Q: What does r2SCAN+rVV10 give for the etch step (*O)3Si(NH2) + HCl(g) → (*O)3SiCl + NH3(g) (HCl replacing NH2) on α-cristobalite SiO2(101) with 4.9 NH2 per nm² (1.63 nm² cell) (remark: this method missed its lab check on barriers; a higher saddle may lie on the way; a lower path may exist; a proton is already shared or passed in the adsorbed state; the saddle covers only a later part of the step; the surface is metastable, as it has a lower form)?
A: The forward barrier from the adsorbed state is 1.21 eV.

Task: estimate the HSE06-D3(BJ)//r2SCAN+rVV10 result for the reaction SiH2* → SiH* + H* (decomposition of an adsorbed fragment; the group's H moves to a surface Si atom that is two bonds from its site) bridging the two atoms of one dimer (Si and Si) on otherwise clean 2×1-reconstructed Si(001) under an in-plane strain of +1.5% (in-plane supercell area 2.44 nm²) (remark: r2SCAN+rVV10 missed its lab check on barriers; the path was followed in a higher electronic state).
Answer: E_act 1.22 eV and reverse activation energy 1.09 eV